Computed values

We ran PBEsol on HSE06 geometries on P on Si's site next to a vacancy of Hf in HfSiO4 (space group I41/amd) (charge 0, spin 1/2, about C1 symmetry) (remark: this charge is never the stable one) and found that its net spin on all the Hf atoms is -0.01 electrons, its net spin on all the O atoms is 1.02 electrons, its net spin on all the P atoms is 0.00 electrons and its net spin on all the Si atoms is -0.01 electrons. We ran HSE on the (v_Zr–W_Hf) defect complex in ZrHfO₄ (space group Pc, monoclinic) (polar o-phase, (001) planes stacked Hf/Zr/Hf/Zr, q = -1, spin state S = 1/2, local symmetry ~C1) (remark: this charge is never the stable one) and found that its net spin on all the Hf atoms is 0.00 electrons, its net spin on all the O atoms is 1.02 electrons, its net spin on all the W atoms is 0.00 electrons and its net spin on all the Zr atoms is -0.02 electrons. We ran DD-PBE0 on HSE06 geometries on the (Nb_Hf–La_Hf) defect complex in monoclinic HfO₂ (+1 charge state, S = 1/2, symmetry close to C1) and found that its net spin on all the Hf atoms is -0.03 electrons, its net spin on all the La atoms is 0.02 electrons, its net spin on all the Nb atoms is 0.00 electrons and its net spin on all the O atoms is 1.00 electrons. When Hf_Y in cubic Y₂O₃ (defect charge 0, S = 1/2, Y position (6 × O, d_avg = 2.28 Å), ~C1 point symmetry) is calculated with DD-PBE0 on HSE06 geometries, the net spin on all the Hf atoms is 0.00 electrons, the net spin on all the O atoms is 0.39 electrons and the net spin on all the Y atoms is 0.60 electrons.